Calculated properties

Cs2CaCdBr6 (P-3m1) was studied in r2SCAN+rVV10, where its volume equals 34.7 Å³ per atom.
Within r2SCAN+rVV10, BHSe (C2/m) is found to have a hole mass (along b) of 0.30 m_e, a hole mass (at 3° from c) of 3.5 m_e and a hole mass (at 3° from the normal to the bc plane) of 3.7 m_e.
Within r2SCAN+U, V₄O₉ (Cmmm) is found to have a hole mass (along a) of 0.96 m_e, a hole mass (along b) of 2.2 m_e and a hole mass (along c) of 26 m_e.
Within r²SCAN, fcc RuH is found to have a bulk modulus of 298 GPa.